Calculated properties

According to r2SCAN+rVV10, Gd-doped 180° (110) domain wall (Gd on the Hf site) in the polar orthorhombic Pca2_1 phase of HfO₂ (with the tetragonal pattern reversed and the polar layers in register, charge -1, defect at (0, 0, 0) of the non-polar parent's cell, one defect per 73 Å² of wall, wall moving with oxygen crossing the cation plane) (remark: not checked against measurements; depends on the cell's width) has a barrier for the same area of wall without the defect of 0.264 eV.

At the LDA on r2SCAN+rVV10 geometries level, substitutional Zn on the Al site at the 180° domain wall lying in the (101̄0) plane of wurtzite AlN (the zigzag inversion boundary IDB*, charge -1, one defect per 185 Å² of wall, wall moving held flat) (remark: not checked against measurements) shows a barrier for the same area of wall without the defect of 5.791 eV.